Calculated properties

gaseous Si(NSi2H6), name: (disilylamido)silicon
functional: r2SCAN-D4//ωB97X-D3(BJ)
remark: not checked against measurements
VIE: 6.87 eV
adiabatic ionisation potential (AIP): 6.49 eV
EA_vert: 0.76 eV
adiabatic electron affinity (AEA): 1.08 eV
vertical detachment energy of the anion: 1.34 eV

gaseous LaOBr, name: bromooxolanthanum
functional: r2SCAN-D4//ωB97X-D3(BJ)
remark: not checked against measurements
VIE: 8.70 eV
adiabatic ionisation potential (AIP): 8.85 eV
EA_vert: 0.99 eV
adiabatic electron affinity (AEA): 1.03 eV
vertical detachment energy of the anion: 1.10 eV

gaseous SiH3OO, name: silylperoxyl radical
functional: PBE0-D3(BJ)//ωB97X-D3(BJ)
remark: not checked against measurements
VIE: 10.46 eV
EA_vert: 1.02 eV
EA_ad (rearranged anion structure): 2.46 eV
anion vertical detachment energy (after anion rearrangement): 3.71 eV

gaseous InMe(nBu), name: butyl(methyl)indium
functional: r2SCAN-D4//ωB97X-D3(BJ)
remark: not checked against measurements
VIE: 6.56 eV
adiabatic ionisation potential (AIP): 5.57 eV
EA_vert: 0.70 eV
adiabatic electron affinity (AEA): 1.20 eV
vertical detachment energy of the anion: 1.37 eV

gaseous SnCl(OH)2, name: chlorodihydroxotin
functional: B2GP-PLYP-D3(BJ)//ωB97X-D3(BJ)
remark: not checked against measurements
VIE: 9.20 eV
adiabatic ionisation potential (AIP): 8.28 eV
EA_vert: 2.62 eV
adiabatic electron affinity (AEA): 3.47 eV
vertical detachment energy of the anion: 4.13 eV

gaseous MoOCl2, name: dichlorooxomolybdenum
functional: r2SCAN-D4//ωB97X-D3(BJ)
remark: not checked against measurements
VIE: 9.23 eV
adiabatic ionisation potential (AIP): 8.97 eV
EA_vert: 1.80 eV
adiabatic electron affinity (AEA): 1.91 eV
vertical detachment energy of the anion: 1.97 eV

gaseous SiF2(NHMe), name: difluoro(methylamido)silicon
functional: r2SCAN-D4//ωB97X-D3(BJ)
remark: not checked against measurements
VIE: 8.51 eV
adiabatic ionisation potential (AIP): 7.41 eV
EA_vert: 0.65 eV
adiabatic electron affinity (AEA): 1.48 eV
vertical detachment energy of the anion: 2.30 eV

gaseous Mo(O2CH)3, name: tris(formato)molybdenum
functional: ωB97M-V//ωB97X-D3(BJ)
remark: not checked against measurements
VIE: 8.87 eV
adiabatic ionisation potential (AIP): 8.11 eV
EA_vert: 0.36 eV
adiabatic electron affinity (AEA): 1.18 eV
vertical detachment energy of the anion: 3.31 eV

gaseous Co(CO)(NO)(PH3), name: carbonyl(nitrosyl)(phosphine)cobalt
functional: r2SCAN-D4//ωB97X-D3(BJ)
remark: not checked against measurements; not a one-electron transition, so may not be a spectrum's first strong band
VIE: 7.39 eV

gaseous TiH3, name: titanium trihydride
functional: B2GP-PLYP-D3(BJ)//ωB97X-D3(BJ)
remark: not checked against measurements
VIE: 8.80 eV
adiabatic ionization potential with rearrangement of the cation: 7.01 eV
EA_vert: 0.77 eV
adiabatic electron affinity (AEA): 1.09 eV
vertical detachment energy of the anion: 1.37 eV

gaseous Cl2, name: chlorine
functional: r2SCAN-D4//ωB97X-D3(BJ)
remark: this method's mean absolute error is over its lab check's limit
VIE: 11.28 eV
adiabatic electron affinity (AEA): 2.71 eV

gaseous RhBr, name: rhodium monobromide
functional: PBE0-D3(BJ)//ωB97X-D3(BJ)
remark: not checked against measurements; includes a large, rough spin-orbit shift
VIE: 8.69 eV
adiabatic ionisation potential (AIP): 8.65 eV

gaseous Ir(C5Me5)(C2H4)2, name: bis(ethylene)(pentamethylcyclopentadienyl)iridium
functional: ωB97M-V//ωB97X-D3(BJ)
remark: not checked against measurements
VIE: 6.98 eV
adiabatic ionisation potential (AIP): 6.46 eV

gaseous SnHBr3, name: tribromohydridotin
functional: ωB97M-V//ωB97X-D3(BJ)
remark: not checked against measurements
VIE: 10.84 eV
adiabatic ionisation potential (AIP): 10.11 eV
EA_vert: 0.72 eV
adiabatic electron affinity (AEA): 2.04 eV
vertical detachment energy of the anion: 3.19 eV

gaseous SeOF3, name: trifluorooxoselenium
functional: PBE0-D3(BJ)//ωB97X-D3(BJ)
remark: not checked against measurements
VIE: 12.24 eV
adiabatic ionisation potential (AIP): 10.36 eV
EA_vert: 3.90 eV
vertical detachment energy of the anion: 5.52 eV

gaseous MgH, name: magnesium monohydride
functional: PBE0-D3(BJ)//ωB97X-D3(BJ)
remark: not checked against measurements
VIE: 7.08 eV
adiabatic ionisation potential (AIP): 7.07 eV
EA_vert: 0.70 eV
adiabatic electron affinity (AEA): 0.78 eV
vertical detachment energy of the anion: 0.81 eV

gaseous TaOCl3, name: trichlorooxotantalum
functional: B2GP-PLYP-D3(BJ)//ωB97X-D3(BJ)
remark: not checked against measurements
VIE: 12.26 eV
adiabatic ionisation potential (AIP): 11.57 eV
EA_vert: 1.05 eV
adiabatic electron affinity (AEA): 1.46 eV
vertical detachment energy of the anion: 2.02 eV

gaseous TaCl3(OEt), name: trichloro(ethoxo)tantalum
functional: PBE0-D3(BJ)//ωB97X-D3(BJ)
remark: not checked against measurements
VIE: 7.14 eV
adiabatic ionisation potential (AIP): 6.31 eV
EA_vert: 0.78 eV
adiabatic electron affinity (AEA): 1.38 eV
vertical detachment energy of the anion: 2.22 eV

gaseous MoO2H, name: hydridodioxomolybdenum
functional: r2SCAN-D4//ωB97X-D3(BJ)
remark: not checked against measurements
VIE: 9.22 eV
adiabatic ionization potential with rearrangement of the cation: 8.32 eV
EA_vert: 1.63 eV
adiabatic electron affinity (AEA): 2.13 eV
vertical detachment energy of the anion: 2.76 eV

gaseous Nb(OH)4, name: tetrahydroxoniobium
functional: ωB97M-V//ωB97X-D3(BJ)
remark: not checked against measurements
VIE: 7.03 eV
adiabatic ionisation potential (AIP): 5.80 eV
adiabatic electron affinity (AEA): 0.47 eV
vertical detachment energy of the anion: 1.32 eV

gaseous RuH2(PF3)4, name: dihydridotetrakis(trifluorophosphine)ruthenium
functional: r2SCAN-D4//ωB97X-D3(BJ)
remark: not checked against measurements
VIE: 10.13 eV
adiabatic ionisation potential (AIP): 8.86 eV
adiabatic electron affinity (AEA): 0.92 eV
vertical detachment energy of the anion: 3.55 eV

gaseous InHFCl, name: chlorofluorohydridoindium
functional: CCSD(T)//ωB97X-D3(BJ)
remark: not checked against measurements
VIE: 11.71 eV
adiabatic ionisation potential (AIP): 11.00 eV
EA_vert: 0.32 eV
adiabatic electron affinity (AEA): 1.60 eV
vertical detachment energy of the anion: 2.66 eV

gaseous Ni(CO)2(PMe3), name: dicarbonyl(trimethylphosphine)nickel
functional: ωB97M-V//ωB97X-D3(BJ)
remark: not checked against measurements; the double hybrid and the other functionals disagree
VIE: 7.08 eV
adiabatic ionisation potential (AIP): 6.41 eV
EA_vert: 0.09 eV
adiabatic electron affinity (AEA): 0.26 eV
vertical detachment energy of the anion: 0.41 eV

gaseous Mo(PF3)2, name: bis(trifluorophosphine)molybdenum
functional: B2GP-PLYP-D3(BJ)//ωB97X-D3(BJ)
remark: not checked against measurements; a ground state's spin is unsure
VIE: 7.84 eV
adiabatic ionisation potential (AIP): 6.94 eV
EA_vert: 1.43 eV
adiabatic electron affinity (AEA): 1.89 eV

gaseous HfCpMe2, name: (cyclopentadienyl)dimethylhafnium
functional: B2GP-PLYP-D3(BJ)//ωB97X-D3(BJ)
remark: not checked against measurements
VIE: 6.18 eV
adiabatic ionisation potential (AIP): 5.92 eV
EA_vert: 0.31 eV
adiabatic electron affinity (AEA): 0.38 eV
vertical detachment energy of the anion: 0.43 eV

gaseous TeMe(SMe), name: (methanethiolato)(methyl)tellurium
functional: B2GP-PLYP-D3(BJ)//ωB97X-D3(BJ)
remark: not checked against measurements
VIE: 8.08 eV
adiabatic ionisation potential (AIP): 7.58 eV
adiabatic electron affinity (AEA): 0.58 eV
vertical detachment energy of the anion: 1.46 eV

gaseous GeH2(NH2)2, name: diaminogermane
functional: B2GP-PLYP-D3(BJ)//ωB97X-D3(BJ)
remark: not checked against measurements
VIE: 9.58 eV
adiabatic ionisation potential (AIP): 8.64 eV

gaseous Cd(OH), name: hydroxocadmium
functional: r2SCAN-D4//ωB97X-D3(BJ)
remark: not checked against measurements
VIE: 8.50 eV
adiabatic ionisation potential (AIP): 8.46 eV
EA_vert: 1.53 eV
adiabatic electron affinity (AEA): 1.65 eV
vertical detachment energy of the anion: 1.76 eV

gaseous NbMe4, name: tetramethylniobium
functional: CCSD(T)//ωB97X-D3(BJ)
remark: not checked against measurements
VIE: 6.47 eV
adiabatic ionisation potential (AIP): 6.20 eV
EA_vert: 0.38 eV
adiabatic electron affinity (AEA): 0.77 eV
vertical detachment energy of the anion: 1.02 eV

gaseous WHF3, name: trifluorohydridotungsten
functional: CCSD(T)//ωB97X-D3(BJ)
remark: not checked against measurements
VIE: 9.04 eV
adiabatic ionisation potential (AIP): 8.66 eV
EA_vert: 0.20 eV

gaseous InMe(NH3), name: ammine(methyl)indium
functional: PBE0-D3(BJ)//ωB97X-D3(BJ)
remark: not checked against measurements
VIE: 6.71 eV
adiabatic ionisation potential (AIP): 6.47 eV

gaseous WPhF5, name: pentafluoro(phenyl)tungsten
functional: B2GP-PLYP-D3(BJ)//ωB97X-D3(BJ)
remark: not checked against measurements
VIE: 9.80 eV
adiabatic ionization potential with rearrangement of the cation: 9.38 eV
EA_vert: 2.50 eV
adiabatic electron affinity (AEA): 3.01 eV
vertical detachment energy of the anion: 3.43 eV